Calculations on the trigonal MgCl2(0001)/rhombohedral IrF3(0001) interface with r2SCAN+rVV10 with HSE06 band edges yield a valence offset (film less substrate) of -3.23 eV and a conduction offset (film less substrate) of 0.542 eV.

Calculations on the hexagonal BN(0001)/rhombohedral RbNdS2(0001) interface with r2SCAN+rVV10 with HSE06 band edges (remark: 4f levels left out) yield a valence offset (film less substrate) of -3.55 eV and a conduction offset (film less substrate) of -1.11 eV.